Simulation summary

One triplet O2 molecule in amorphous SiO2 of ordinary density, built by bond switching (at one cell's bottleneck, in a ring of 9 Si and 9 O atoms, centred 1.98 Å from the nearest atom of the undisturbed glass, closest contact O to O 2.49 Å) was studied in PBE0-D3(BJ) on r²SCAN+rVV10 geometries (remark: the same calculation in r2SCAN+rVV10 missed its lab check on average over such films; the glass is a bond-switching model; the search can miss sites where the gas takes an electron or reacts), where its activation energy for permeation, from the gas phase to the top of the easiest path through the glass equals 0.88 eV and its energy barrier for diffusion along the easiest path through the glass (highest point minus lowest-energy site) equals 1.09 eV.